With r²SCAN, we obtain for orthorhombic Ti<sub>4</sub>Ta<sub>3</sub>VMn<sub>2</sub> intermetallic in Amm2, #38 (remark: doubtful: the cell and its end members may not have kept one structure) an E<sub>mix</sub> (ref. Ti<sub>2</sub>V<sub>2</sub>Mn and Ti<sub>2</sub>Ta<sub>2</sub>Mn, both I4/mmm) of 36.95 meV atom⁻¹.